compound  symmetry  theory  hole mass (harmonic mean over directions) [m_e]  highest zone-centre vibration of the computed cell [cm⁻¹]
YIn5O9  Cm  PBEsol  1.280  620.2